Q: What does CAM-B3LYP give for Sr12Si3GeO4 (space group Pm) (+3% uniaxial strain along [001], other dimensions held)?
A: The calculated min. direct gap is 3.295 eV.